DFT results

When an O atom (of a hydroxyl; neighbours Zn at 2.04 Å (which has 6 O), Zn at 2.06 Å (4 O), In at 2.24 Å (6 O); H at 0.975 Å; 0.98 Å from the defect) at interstitial H (charge +1; as a hydroxyl; nearest metals Zn at 2.4 Å, Zn at 2.5 Å, Ga at 2.6 Å, In at 2.8 Å and Zn at 2.8 Å) in a-InGaZnO4 model prepared by cooling at 270 K/ps is calculated with r2SCAN with half a core hole (remark: such values missed their lab check; a learned potential made the glass; includes a lasting rearrangement of the glass), the O K-edge absorption onset shift relative to the same atom without the defect is 2.30 eV and the O K-edge XAS spectral centroid relative to that of the same atom in the absence of the defect is 1.38 eV.
When an O atom (of a hydroxyl; neighbours In at 2.21 Å (which has 6 O), In at 2.25 Å (6 O), In at 2.30 Å (6 O); H at 1.018 Å; 1.02 Å from the defect) at interstitial H (charge +1; as a hydroxyl; nearest metals In at 2.5 Å, In at 2.6 Å, In at 2.6 Å, In at 2.7 Å and Ga at 2.8 Å) in In-Ga-Zn oxide (amorphous, 4:1:1 metal atomic ratio) is calculated with r2SCAN with a full core hole (remark: such values missed their lab check; a learned potential made the glass), the O K-edge absorption onset shift relative to the same atom without the defect is 1.73 eV and the O K-edge XAS spectral centroid relative to that of the same atom in the absence of the defect is 0.98 eV.
When an O atom (neighbours Zn at 1.89 Å (which has 4 O), Zn at 1.92 Å (4 O), Zn at 1.96 Å (4 O), Zn at 2.04 Å (5 O); 3.36 Å from the defect) at an O vacancy (charge +2; the missing O was bonded to 4 Zn; nearest metals Zn at 1.7 Å, Zn at 2.1 Å, Zn at 2.9 Å, Zn at 2.9 Å and Zn at 3.0 Å) in amorphous ternary oxide containing indium and zinc in a mole ratio of 1 to 5 is calculated with LAK with a full core hole on r2SCAN geometries (remark: such values missed their lab check; a learned potential made the glass), the O K-edge absorption onset shift relative to the same atom without the defect is -0.31 eV and the O K-edge XAS spectral centroid relative to that of the same atom in the absence of the defect is 0.35 eV.
We ran r2SCAN with a full core hole on an O atom (neighbours Ga at 1.96 Å (which has 5 O), In at 2.11 Å (6 O), In at 2.19 Å (6 O), In at 2.27 Å (5 O); 2.09 Å from the defect) at an O vacancy (charge 0; the missing O was bonded to 2 In and 2 Ga; nearest metals Ga at 1.3 Å, In at 1.9 Å, In at 2.2 Å, Ga at 2.6 Å and Ga at 3.6 Å) in amorphous ternary oxide containing indium and gallium in a mole ratio of 1 to 1 (remark: such values missed their lab check; a learned potential made the glass) and found that its O K-edge absorption onset shift relative to the same atom without the defect is -0.28 eV and its O K-edge XAS spectral centroid relative to that of the same atom in the absence of the defect is -0.06 eV.
We ran r2SCAN with a full core hole on an O atom (neighbours Ga at 1.87 Å (which has 6 O), In at 2.08 Å (6 O), In at 2.12 Å (5 O); 3.84 Å from the defect) at an O vacancy (charge +2; the missing O was bonded to 2 In and 2 Zn; nearest metals In at 1.8 Å, Zn at 2.0 Å, Zn at 2.3 Å, In at 3.0 Å and Ga at 3.3 Å) in In-Ga-Zn oxide (amorphous, 2:3:1 metal atomic ratio) (remark: such values missed their lab check; a learned potential made the glass) and found that its O K-edge absorption onset shift relative to the same atom without the defect is 0.02 eV and its O K-edge XAS spectral centroid relative to that of the same atom in the absence of the defect is 0.12 eV.
When an O atom (neighbours Ga at 1.89 Å (which has 4 O), Zn at 1.95 Å (4 O), Ga at 1.95 Å (5 O); 2.87 Å from the defect) at an O vacancy (charge +2; the missing O was bonded to 1 In, 1 Ga and 2 Zn; nearest metals Zn at 2.6 Å, Zn at 2.9 Å, Ga at 3.1 Å, In at 3.1 Å and In at 3.4 Å) in In-Ga-Zn oxide (amorphous, 3:1:2 metal atomic ratio) is calculated with r2SCAN with a full core hole (remark: such values missed their lab check; a learned potential made the glass; includes a lasting rearrangement of the glass), the O K-edge absorption onset shift relative to the same atom without the defect is -0.31 eV and the O K-edge XAS spectral centroid relative to that of the same atom in the absence of the defect is 0.23 eV.
We ran LAK with a full core hole on r2SCAN geometries on the O atom (of those within 4 Å) whose 1s level changes most at an O vacancy (charge 0) in In-Ga-Zn oxide (amorphous, 1:3:2 metal atomic ratio) (remark: such values missed their lab check; a learned potential made the glass; some sites include a lasting rearrangement of the glass) and found that its average defect-induced shift in the oxygen K-edge absorption onset over 32 sites, each referenced to the same atom without the defect is -0.20 eV, its change in onset energy of an atom's O K-edge absorption on introducing the defect, lowest of 32 sites is -0.74 eV, its ΔE_onset (O K-edge XAS, same atom with defect minus without, max over 32 sites) is 0.36 eV, its 1σ width of the distribution of O K-edge absorption onset shifts over 32 sites is 0.34 eV, its chemical shift of the O K-edge NEXAFS onset from the same atom's defect-free value, mean across the 10 sites with 2 Ga and 1 Zn in the first coordination shell is -0.12 eV and its chemical shift of the O K-edge NEXAFS onset from the same atom's defect-free value, mean across the 5 sites with 1 Ga and 3 Zn in the first coordination shell is -0.08 eV.
We ran LAK with a full core hole on r2SCAN geometries on an O atom (of a hydroxyl; neighbours Ga at 1.87 Å (which has 5 O), Zn at 2.05 Å (4 O); H at 1.022 Å; 1.02 Å from the defect) at interstitial H (charge +1; as a hydroxyl; nearest metals Ga at 2.4 Å, Ga at 2.5 Å, Zn at 2.6 Å, Zn at 2.7 Å and Ga at 2.9 Å) in In-Ga-Zn oxide (amorphous, 1:3:6 metal atomic ratio) (remark: such values missed their lab check; a learned potential made the glass) and found that its O K-edge absorption onset shift relative to the same atom without the defect is 1.37 eV and its O K-edge XAS spectral centroid relative to that of the same atom in the absence of the defect is 0.86 eV.
When an O atom (of a hydroxyl; neighbours Zn at 2.03 Å (which has 4 O), Zn at 2.12 Å (4 O), Zn at 2.13 Å (4 O); H at 0.972 Å; 0.97 Å from the defect) at interstitial H (charge +1; as a hydroxyl; nearest metals Zn at 2.5 Å, Zn at 2.5 Å, Zn at 2.5 Å, Zn at 2.9 Å and Ga at 2.9 Å) in amorphous ternary oxide containing gallium and zinc in a mole ratio of 1 to 2 is calculated with r2SCAN with half a core hole (remark: such values missed their lab check; a learned potential made the glass), the O K-edge absorption onset shift relative to the same atom without the defect is 2.17 eV and the O K-edge XAS spectral centroid relative to that of the same atom in the absence of the defect is 1.38 eV.
When an O atom (neighbours Ga at 1.83 Å (which has 4 O), Ga at 1.86 Å (3 O), In at 2.21 Å (6 O); 2.3 Å from the defect) at an O vacancy (charge 0; the missing O was bonded to 3 Ga; nearest metals Ga at 1.6 Å, Ga at 1.7 Å, Ga at 2.4 Å, Ga at 2.8 Å and Ga at 3.2 Å) in In-Ga-Zn oxide (amorphous, 1:4:1 metal atomic ratio) is calculated with r2SCAN with a full core hole (remark: such values missed their lab check; a learned potential made the glass), the O K-edge absorption onset shift relative to the same atom without the defect is -0.22 eV and the O K-edge XAS spectral centroid relative to that of the same atom in the absence of the defect is -0.27 eV.
We ran LAK with a full core hole on r2SCAN geometries on an O atom (neighbours Ga at 1.90 Å (which has 4 O), Ga at 1.90 Å (5 O), Ga at 2.12 Å (5 O), Zn at 2.14 Å (4 O); 3.09 Å from the defect) at an O vacancy (charge +2; the missing O was bonded to 3 Ga and 1 Zn; nearest metals Ga at 2.1 Å, Ga at 2.3 Å, Ga at 2.8 Å, Zn at 2.9 Å and Ga at 3.1 Å) in amorphous ternary oxide containing gallium and zinc in a mole ratio of 5 to 1 (remark: such values missed their lab check; a learned potential made the glass; includes a lasting rearrangement of the glass) and found that its O K-edge absorption onset shift relative to the same atom without the defect is 0.26 eV and its O K-edge XAS spectral centroid relative to that of the same atom in the absence of the defect is 0.02 eV.
When an O atom (neighbours Zn at 2.00 Å (which has 4 O), In at 2.06 Å (4 O), In at 2.18 Å (6 O), In at 2.33 Å (6 O); 3.22 Å from the defect) at an O vacancy (charge 0; the missing O was bonded to 3 In and 1 Zn; nearest metals In at 1.8 Å, Zn at 2.4 Å, In at 2.6 Å, In at 2.7 Å and In at 3.0 Å) in amorphous ternary oxide containing indium and zinc in a mole ratio of 5 to 1 is calculated with r2SCAN with half a core hole (remark: such values missed their lab check; a learned potential made the glass; it may ionize in a larger cell), the O K-edge absorption onset shift relative to the same atom without the defect is -0.28 eV and the O K-edge XAS spectral centroid relative to that of the same atom in the absence of the defect is 0.28 eV.
We ran r2SCAN with half a core hole on an O atom (neighbours In at 2.08 Å (which has 3 O), In at 2.12 Å (5 O), In at 2.26 Å (5 O), In at 2.52 Å (6 O); 2.87 Å from the defect) at an O vacancy (charge 0; the missing O was bonded to 4 In; nearest metals In at 1.4 Å, In at 2.1 Å, In at 2.2 Å, In at 2.5 Å and In at 3.8 Å) in In-Ga-Zn oxide (amorphous, 10:1:1 metal atomic ratio) (remark: such values missed their lab check; a learned potential made the glass; it may ionize in a larger cell) and found that its O K-edge absorption onset shift relative to the same atom without the defect is -1.14 eV and its O K-edge XAS spectral centroid relative to that of the same atom in the absence of the defect is -0.35 eV.
When an O atom (neighbours Ga at 1.88 Å (which has 5 O), Zn at 1.95 Å (4 O), In at 2.11 Å (6 O); 2.21 Å from the defect) at an O vacancy (charge +2; the missing O was bonded to 1 In and 2 Ga; nearest metals Ga at 2.1 Å, Ga at 2.2 Å, In at 2.8 Å, In at 3.4 Å and In at 3.5 Å) in In-Ga-Zn oxide (amorphous, 3:1:1 metal atomic ratio) is calculated with r2SCAN with half a core hole (remark: such values missed their lab check; a learned potential made the glass), the O K-edge absorption onset shift relative to the same atom without the defect is 0.15 eV and the O K-edge XAS spectral centroid relative to that of the same atom in the absence of the defect is -0.34 eV.
When an O atom (of a hydroxyl; neighbours Zn at 1.94 Å (which has 4 O), Zn at 2.08 Å (4 O), Zn at 2.20 Å (4 O); H at 0.968 Å; 0.97 Å from the defect) at interstitial H (charge +1; as a hydroxyl; nearest metals Zn at 2.3 Å, Zn at 2.4 Å, Zn at 2.4 Å, Zn at 2.6 Å and Ga at 3.6 Å) in amorphous ternary oxide containing gallium and zinc in a mole ratio of 1 to 1 is calculated with LAK with a full core hole on r2SCAN geometries (remark: such values missed their lab check; a learned potential made the glass), the O K-edge absorption onset shift relative to the same atom without the defect is 1.54 eV and the O K-edge XAS spectral centroid relative to that of the same atom in the absence of the defect is 0.90 eV.
When an O atom (neighbours Zn at 1.94 Å (which has 3 O), Zn at 1.97 Å (3 O), Zn at 2.01 Å (4 O), Zn at 2.06 Å (4 O); 3.24 Å from the defect) at an O vacancy (charge 0; the missing O was bonded to 2 In and 2 Zn; nearest metals In at 1.3 Å, Zn at 2.1 Å, In at 2.4 Å, Zn at 3.1 Å and Zn at 3.1 Å) in amorphous In-Ga-Zn oxide (In:Ga:Zn = 2:1:3) is calculated with r2SCAN with a full core hole (remark: such values missed their lab check; a learned potential made the glass), the O K-edge absorption onset shift relative to the same atom without the defect is -0.23 eV and the O K-edge XAS spectral centroid relative to that of the same atom in the absence of the defect is 0.12 eV.
When an O atom (of a hydroxyl; neighbours Ga at 1.89 Å (which has 4 O), Ga at 1.89 Å (4 O); H at 1.048 Å; 1.05 Å from the defect) at interstitial H (charge +1; as a hydroxyl; nearest metals Ga at 2.2 Å, Ga at 2.3 Å, Ga at 2.6 Å, Ga at 2.8 Å and Ga at 3.4 Å) in amorphous ternary oxide containing gallium and zinc in a mole ratio of 2 to 1 is calculated with LAK with a full core hole on r2SCAN geometries (remark: such values missed their lab check; a learned potential made the glass), the O K-edge absorption onset shift relative to the same atom without the defect is 1.36 eV and the O K-edge XAS spectral centroid relative to that of the same atom in the absence of the defect is 1.05 eV.
We ran r2SCAN with a full core hole on an O atom (neighbours Ga at 1.91 Å (which has 5 O), In at 2.06 Å (6 O), In at 2.18 Å (6 O), In at 2.32 Å (6 O); 2.36 Å from the defect) at an O vacancy (charge +2; the missing O was bonded to 3 In and 1 Zn; nearest metals In at 2.3 Å, In at 2.3 Å, Zn at 2.5 Å, In at 2.5 Å and Ga at 3.4 Å) in In-Ga-Zn oxide (amorphous, 3:2:1 metal atomic ratio) (remark: such values missed their lab check; a learned potential made the glass; includes a lasting rearrangement of the glass) and found that its O K-edge absorption onset shift relative to the same atom without the defect is -0.01 eV and its O K-edge XAS spectral centroid relative to that of the same atom in the absence of the defect is -0.17 eV.
When an O atom (neighbours Zn at 2.04 Å (which has 4 O), In at 2.17 Å (5 O), In at 2.18 Å (5 O), In at 2.50 Å (5 O); 2.21 Å from the defect) at an O vacancy (charge +2; the missing O was bonded to 3 In and 1 Zn; nearest metals Zn at 2.1 Å, In at 2.4 Å, In at 2.5 Å, In at 3.0 Å and Zn at 3.7 Å) in amorphous In-Zn oxide (In:Zn = 2:1) is calculated with r2SCAN with half a core hole (remark: such values missed their lab check; a learned potential made the glass; includes a lasting rearrangement of the glass), the O K-edge absorption onset shift relative to the same atom without the defect is -0.07 eV and the O K-edge XAS spectral centroid relative to that of the same atom in the absence of the defect is -0.14 eV.
We ran LAK with a full core hole on r2SCAN geometries on an O atom (neighbours Ga at 1.96 Å (which has 4 O), Ga at 1.97 Å (4 O), In at 2.17 Å (4 O); 2.24 Å from the defect) at an O vacancy (charge +2; the missing O was bonded to 3 In and 1 Ga; nearest metals Ga at 2.0 Å, In at 2.3 Å, In at 2.7 Å, In at 2.8 Å and In at 3.1 Å) in amorphous In-Ga oxide (In:Ga = 3:1) (remark: such values missed their lab check; a learned potential made the glass) and found that its O K-edge absorption onset shift relative to the same atom without the defect is 0.34 eV and its O K-edge XAS spectral centroid relative to that of the same atom in the absence of the defect is 0.09 eV.